Calculated properties

formula; symmetry; method; remark; energy of formation [eV per atom]
zirconium ruthenium silicide Zr2RuSi2; Immm, No. 71; BEEF-vdW; -; -0.90
Mg2Hg2Zn3Te7; R3m; AM05; doubtful: it includes the strain energy of another functional's geometry; -0.44
As4Se3SBr4; Cm, No. 8; SCAN; doubtful: it includes the strain energy of another functional's geometry; -0.37
intermetallic TiTa2Mo; P4/mmm, No. 123; HSE06; doubtful: it includes the strain energy of another functional's geometry; -0.05
scandium silicide Sc2Si3; Fdd2, No. 43; vdW-DF-cx; doubtful: it includes the strain energy of another functional's geometry; -0.68
PtTeCl2; P2_1/m, No. 11; rev-vdW-DF2; doubtful: it relaxed to a cell whose proportions differ from the given one's by over 8%; -0.52
intermetallic LaPdAuAg; R3m, No. 160; GGA-PBEsol; -; -0.53
lithium calcium arsenide LiCaAs; P-6m2, No. 187; LDA; -; -0.96
yttrium copper telluride YCuTe2; P-3m1, No. 164; GGA-PBEsol; -; -0.84
MgB2C2; Pnnm, No. 58; AM05; -; -0.12
yttrium gold aluminum silicide Y3AuAl3Si2; P-62m, No. 189; optB88-vdW; -; -0.74
Ba2Cd2As2O; I4/mmm; r²SCAN; -; -1.15
Rb2HgZnF6; Fm-3m; PBEsol+D3; -; -2.32
Cd2Rb2H4ClF; I4/mmm, No. 139; LDA; -; -0.80
zirconium hafnium niobium nitride ZrHfNbN3; P3m1, No. 156; HSE06; -; -1.56
ordered LuTa0.5Nb0.5Se4; C2, No. 5; BEEF-vdW; -; -1.01
intermetallic NbVAl2; I4/mmm, No. 139; HSE06; -; -0.35
ordered ZrSi0.5Ge0.5O4; I-4m2, No. 119; rVV10; -; -3.02
yttrium magnesium platinum antimonide YMg3Pt4Sb4; P-43m, No. 215; PET-OMAD-S (machine-learned potential); -; -0.79
LaPtSn3; I4mm; HSE06; -; -0.75
K2NaLiTeSe; I212121; LDA; -; -1.18
Zr3Sb; Pmmn; GGA-PBEsol; -; -0.44
lanthanum zinc hafnium oxide La2ZnHfO6; R-3, No. 148; HSE06; -; -3.23
InP2O4Br; P4/mmm; GGA-PBEsol; -; -1.03